| Compound | Symmetry | System | Theory | Remark | me* [m_0] |
|---|---|---|---|---|---|
| C₄H₂₀Cl₆Ir₂O₆ | P1̄ | +1.6% biaxial strain in the (001) plane | r²SCAN+D3(BJ) | doubtful | 4.05 |
| CsSrCO₃F | P6̄m2 | - | DFT-r2SCAN | - | 0.53 |